Computed values

| crystal | space group | case | functional | result | measured |
|---|---|---|---|---|---|
| Cr₂SbO₆ | C2/m, monoclinic | - | r2SCAN+U | maximum on-site magnetic moment 2.19 μ_B; volume magnetization μ0M 0.63 T; energy of the lowest non-ferromagnetic order relative to the ferromagnetic state 10 meV per magnetic atom | - |
| CaPbF6 | Fm-3m | - | r2SCAN+rVV10 | density ρ 3.78 g cm⁻³; decomposition energy ΔEd (compound minus competing phases) 52 meV atom⁻¹; E_coh 4.24 eV per atom | - |
| sodium cobalt indium sulfide (NaCo₂InS₄) | P3̄m1, trigonal | - | r2SCAN+rVV10 | density ρ 4.11 g cm⁻³; decomposition energy ΔEd (compound minus competing phases) 46 meV atom⁻¹; E_coh 4.02 eV per atom | - |
| magnesium nickel manganese oxide (MgNi₂MnO₄) | P2, monoclinic | - | r2SCAN+U | density ρ 5.63 g cm⁻³; decomposition energy ΔEd (compound minus competing phases) 17 meV atom⁻¹ | - |
| SrAg4Si2 | Cmmm | - | r2SCAN | bulk modulus B0 82 GPa | - |
| cadmium antimonide (CdSb) | Fm3̄m, cubic | - | r2SCAN+rVV10 | density ρ 7.40 g cm⁻³; decomposition energy ΔEd (compound minus competing phases) 161 meV atom⁻¹; E_coh 1.97 eV per atom; total DOS at the Fermi energy 0.52 per eV per atom | CdSb (Pbca): density 6.92 g/cm³ (300 K) |
| nickel manganese aluminum oxide (NiMnAl₂O₆) | R3, rhombohedral | - | r2SCAN+U | maximum on-site magnetic moment 2.62 μ_B; energy of the lowest non-ferromagnetic order relative to the ferromagnetic state -48.5 meV per magnetic atom | - |
| cesium lithium tungsten oxide (CsLiWO₄) | I4̄, tetragonal | - | PBE | E_f -2.23 eV per atom | - |
| silver bismuth chromium oxide (AgBiCr₂O₆) | R3, rhombohedral | transition: Curie | PBE force theorem | paramagnetic Curie temperature θp (force theorem) 291 K; spin-wave bandwidth (magnetic force theorem) 92 meV; spin-wave stiffness constant (magnetic force theorem) 325 meV Å² | - |
| VNi3B4 | P63/m | - | PBE | density ρ 6.56 g cm⁻³; E_coh 5.93 eV per atom; total DOS at the Fermi energy 0.60 per eV per atom | - |
| Eu-Au-In compound Eu₅Au₁₁In₄ | I4/m, tetragonal | - | PBE | density ρ 12.14 g cm⁻³; E_coh 3.24 eV per atom; total DOS at the Fermi energy 0.75 per eV per atom | - |
| lead yttrium chloride (PbYCl₅) | P6₃/mmc, hexagonal | - | r2SCAN+rVV10 | E_f -2.04 eV per atom | - |